Calculated properties

| compound | space group | case | theory | largest paramagnetic-state d-shell local moment at long times [Bohr magnetons] | largest instantaneous d-shell magnetic moment [Bohr magnetons] | quasi-particle mass in units of the bare band mass |
|---|---|---|---|---|---|---|
| CoNiC2 | Pm, #6 | - | PBEsol+DMFT | 0.369 | 1.471 | 1.630 |
| Sc5CoGa4 | P4/mmm, #123 | -2% biaxial strain parallel to (001) | PBEsol+DMFT | 0.472 | 1.491 | 1.312 |
| CrB | Cmcm | - | PBEsol+DMFT | 0.225 | 1.872 | 1.256 |
| Ti2VPtN | P4/mmm | - | PBEsol+DMFT | 0.705 | 1.970 | 1.575 |